Calculated properties

We ran r2SCAN+rVV10 on the reaction Ga* + F* + HCl(g) → GaCl* + HF(g) at a top Ga atom (originally bonded to 6 F) on hexacoordinate site on the (01-12) face of GaF3 (A = 2.01 nm² per surface cell) (remark: not checked against measurements) and found that its reaction energy of ligand uptake is -0.21 eV.
When the gas-phase dissociation TeEt2 → TeEt + C2H5 is calculated with CCSD(T)//ωB97X-D3(BJ) (remark: not checked against measurements), the BDE at 0 K is 2.15 eV.